| Compound | System | Functional | Remark | Standard deviation of the whole ESR pattern from In, Ga and H hyperfine splittings [mT] | Standard deviation of the whole ESR pattern from In, Ga and H hyperfine splittings (without the nucleus that adds most) [mT] | Participation ratio of the spin (as a share of a cell of about 170 atoms) |
|---|---|---|---|---|---|---|
| amorphous phase of InGaZnO4 (3 K/ps quench) | interstitial H (charge 0; as H on metal; nearest metals Zn at 1.7 Å, Zn at 1.7 Å, Ga at 2.8 Å, In at 3.1 Å and In at 3.2 Å) | HSE06 on r2SCAN geometries | not checked against measurements; a learned potential made the glass; the structure isn't a minimum in HSE06; this form is never the stable one in HSE06 | 15.8 | 7.9 | 0.040 |